Formula & System & Method & Remark & Result \\
\hline
aqueous Ge-Si oxidation by CH3CO3H (SiGe cluster model: Ge(SiH$_3$)(OH)$_2$-SiH$_3$) & stepwise oxidation mechanism, 3 additional explicit waters, etchant concentration 1 mol/L & PBE0-D3(BJ)/SMD//B3LYP-D4 & this method missed its lab check; ωB97M-V's barriers for Ge and SiGe are far above those from measured etch rates & Gibbs energy of activation at 25 °C taken as the largest increase from the reactants or any preceding minimum 73.5 kJ mol⁻¹; log₁₀(k$_{TST}$/s⁻¹) per bond (25 °C, [etchant] = 1 M) -0.1 \\
breaking of the Si-Ge bond in a cluster model of SiGe, SiHF$_2$-GeH$_3$, on reaction with OH⁻ in the aqueous phase & 1 M etchant, 3 more waters treated explicitly, associative channel, distinct from the lowest-lying path found & PBE0-D3(BJ)/SMD//B3LYP-D4 & this method missed its lab check; rough, as a constrained structure stands in for a saddle; ωB97M-V's barriers for Ge and SiGe are far above those from measured etch rates & Gibbs energy of activation at 25 °C taken as the largest increase from the reactants or any preceding minimum 42.7 kJ mol⁻¹ \\